Computed values

Aurivillius-phase strontium bismuth tantalum oxide in Cmc21, orthorhombic, lanthanum incorporated on the bismuth sublattice
functional: r2SCAN
Q_Bader(La), q = +4: 2.22 e
Q_Bader(La), q = +2: 2.24 e
Q_Bader(La), q = 0: 2.22 e